Calculated properties

Within r²SCAN, a (11-20) slab of rhombohedral TiTaZnC (R3m) (slab thickness = 4.6 Å) is found to have a surface energy per unit area of 2.50 J/m2.
Within r2SCAN+D3(BJ), an arsenic atom occupying a selenium lattice site in trigonal Ba2Zn2O2SeTe (P3m1) (1 out of 4) is found to have a calculated maximum gap around the Fermi energy of 2.090 eV and a calculated E_LUMO − E_HOMO of 0.000 eV.
tetragonal TaAu5 (P4/mmm) was studied in r²SCAN, where its a equals 2.933 Å and its c lattice constant equals 12.19 Å.
Within PBEsol, Zr4Sn2CN (P-3m1) is found to have a lowest zone-center optical phonon frequency (negative if imaginary) of 68.06 cm-1.
Within HSE06, the (110) surface of Rh2Pt3 (I4/mmm) (7.7 Å film) is found to have an electronic density of states near the Fermi level (within about 0.2 eV) of 0.971 states/eV per atom.
triclinic MnAl10Au2 (P1) (near configuration) was studied in r²SCAN, where its electronic density of states near the Fermi level (within about 0.4 eV) equals 0.372 states/eV per atom, its near-E_F spin polarization equals -25.57 %, its net magnetic moment of the simulation cell (spin only) equals 2.441 μ_B and its max. atomic spin moment m_s equals 2.800 μ_B.
A (11-20) slab of trigonal CoAg (P3m1) (slab thickness = 5.4 Å) was studied in r²SCAN, where its vacuum work function equals 4.19 eV.
Within PET-OMAD-S (machine-learned potential), AgIn2AsTe2 (I-4m2) is found to have a bulk elastic modulus of 44 GPa.
Within r2SCAN+D4, rhombohedral CsNaTlBi (R3m) is found to have a calculated maximum gap around the Fermi energy of 0.737 eV and a calculated E_LUMO − E_HOMO of 0.737 eV.
Within HSE06, a bromine atom occupying a phosphorus lattice site (site 1 of 2) in monoclinic YPSe (Cm) (1 out of 10) is found to have a calculated E_LUMO − E_HOMO of 0.000 eV.
A (001) slab of monoclinic Ti3CuAl2 (P2/m) (slab thickness = 6.8 Å) was studied in rev-vdW-DF2, where its electronic density of states near the Fermi level (within about 0.2 eV) equals 1.220 states/eV per atom.
tetragonal Rb2MgCl2I2 (I4/mmm) was studied in r²SCAN, where its a equals 5.138 Å and its c lattice constant equals 18.10 Å.
A titanium atom occupying an yttrium lattice site in γ-yttrium pyrosilicate (1 out of 8) was studied in AM05, where its net magnetic moment of the simulation cell (spin only) equals 1 μ_B and its max. atomic spin moment m_s equals 0.904 μ_B.
Within HSE06+D3, a sheet of HfZr2S6 (P-31m) (2 layers) is found to have an electron affinity (EA) of 5.07 eV.
A boron atom occupying a carbon lattice site (site 3 of 4) in trigonal Hf2TiC3 (P-3m1) (1 out of 24) was studied in PET-MAD-S 1.6 (machine-learned potential), where its substitution energy E_sub equals 1.56 eV.
tetragonal Ca2AgIn5 (I4/mmm) was studied in rev-vdW-DF2, where its electronic density of states near the Fermi level (within about 0.4 eV) equals 0.484 states/eV per atom.